Simulation summary

perovskite CdCsF3 / PBE / lowest optical-branch frequency at the BZ center (negative for an imaginary mode) 75.05 cm^-1
TaTl3Se4 (I-43m) / PBE / lowest optical-branch frequency at the BZ center (negative for an imaginary mode) 13.99 cm^-1 / average ε_∞ 7.325 / directionally averaged long-wavelength refractive index 2.707 / linear birefringence (e-ray index minus o-ray index) 0.000
1T-HfS2, -1% biaxial strain in the (0001) plane / PBE+D3(BJ) / lowest optical-branch frequency at the BZ center (negative for an imaginary mode) 158.1 cm^-1
In2MgTe4 (I-4), on the lattice of CdIn2Te4 / PBEsol / lowest optical-branch frequency at the BZ center (negative for an imaginary mode) 47.49 cm^-1
TiRuSr2O6 (I4/m) / MACE-MPA-0 (machine-learned potential) / lowest optical-branch frequency at the BZ center (negative for an imaginary mode) 15.22 cm^-1
half-Heusler PtHfGe (F-43m) / LDA / lowest optical-branch frequency at the BZ center (negative for an imaginary mode) 178.6 cm^-1
Al2InSc2N5 (Immm) / PET-OMat-S (machine-learned potential) / lowest optical-branch frequency at the BZ center (negative for an imaginary mode) -196.9 cm^-1
Al2PAs (P3m1), +2% biaxial strain in the (0001) plane / PBE / lowest optical-branch frequency at the BZ center (negative for an imaginary mode) 89.03 cm^-1
GaP, +1.6% biaxial strain in the (001) plane / PBE+D3 / lowest optical-branch frequency at the BZ center (negative for an imaginary mode) 351.5 cm^-1
CdAs2O6 (P-31m) / PBEsol / lowest optical-branch frequency at the BZ center (negative for an imaginary mode) 133.4 cm^-1 / average ε_∞ 4.181 / directionally averaged long-wavelength refractive index 2.045 / linear birefringence (e-ray index minus o-ray index) -0.162
Mo2O3S3 (C2/m) / CHGNet 0.3.0 (machine-learned potential) (remark: doubtful: it relaxed to a cell whose proportions differ from the given one's by over 8%) / lowest optical-branch frequency at the BZ center (negative for an imaginary mode) -241.4 cm^-1
GaLu3O6 (R3) / MACE-MPA-0+D3(BJ) (machine-learned potential) / lowest optical-branch frequency at the BZ center (negative for an imaginary mode) 116.6 cm^-1
MoSnNa2O6 (R-3) / PET-MAD-S 1.6+D3(BJ) (machine-learned potential) / lowest optical-branch frequency at the BZ center (negative for an imaginary mode) 65.98 cm^-1
La2Ag2Si3O10 (I4/mmm) / PBEsol / lowest optical-branch frequency at the BZ center (negative for an imaginary mode) 25.88 cm^-1
TaS2, 2D sheet / PBEsol / lowest optical-branch frequency at the BZ center (negative for an imaginary mode) 223.8 cm^-1
ordered In0.25Ga0.75Te (P3m1), on the lattice of InGa3Se4 / PET-OMat-S+D3(BJ) (machine-learned potential) / lowest optical-branch frequency at the BZ center (negative for an imaginary mode) 21.93 cm^-1